First-principles data

* AlAs2In4N3 (space group Cm), same cell size and shape as In4AlN3P2: r²SCAN N(E) within ~0.2 eV of EF 0.054 states/eV per atom
* Ir6PdPtSi4 (space group Pm): HSE06 theoretical band-gap energy 0.00 eV
* CoNiTa4 (space group Cccm): HSE06 N(E) within ~0.4 eV of EF 0.623 states/eV per atom
* CaCoPtSi2 (space group I-4m2): PBEsol elastic stiffness c13 110.1 GPa, elastic stiffness c33 217.2 GPa, elastic stiffness c44 84.17 GPa, highest spin magnetic moment among all atomic sites 0.263 μ_B, Poisson's ratio (Hill) 0.276, polycrystalline longitudinal sound velocity 5.256 km s⁻¹
* CuGa2Te4 (space group P-42m): PET-MAD-S 1.6 (machine-learned potential) (remark: without LO-TO splitting) highest-frequency Γ mode without LO–TO splitting 223 cm⁻¹
* AgAuIn2Te4 (space group I-42m): HSE06 theoretical direct gap Eg,dir 0.294 eV
* AgLa5S8 (space group I-4), biaxially strained by -0.8% in the (100) plane: HSE06 average volume per atom 23.2 Å³/atom
* CaGeTe2 (space group Fd-3m): HSE06 theoretical band-gap energy 2.28 eV